First-principles data

r2SCAN gives double perovskite TaLa2LiO6 a vibrational free energy (50 K) of 58 meV/atom, a vibrational free energy (100 K) of 56 meV/atom, a vibrational free energy (200 K) of 44 meV/atom, a vibrational free energy (298 K) of 25 meV/atom, a vibrational free energy (600 K) of -73 meV/atom and a vibrational free energy (1000 K) of -259 meV/atom.
r2SCAN gives Sc2Ca3Ge3O12 garnet a vibrational free energy (50 K) of 71 meV/atom, a vibrational free energy (100 K) of 70 meV/atom, a vibrational free energy (200 K) of 62 meV/atom, a vibrational free energy (298 K) of 48 meV/atom, a vibrational free energy (600 K) of -32 meV/atom and a vibrational free energy (1000 K) of -193 meV/atom.